Simulation summary

At the TASK level, an O vacancy near the interface of SiO2 on relaxed Si0.25Ge0.75(001) (4.0 Å into the amorphous SiO2 from interface 1, at a site bonded to 2 Si) (remark: one site in one model; shallow levels aren't counted) shows a stable charge across the gap of Si0.25Ge0.75 of 0.00 e.